Computed values

ScZrNi2 in Fm-3m, (110) surface, 6.7 Å film by r2SCAN → density of states within about 0.2 eV of the Fermi level 0.698 states/eV per atom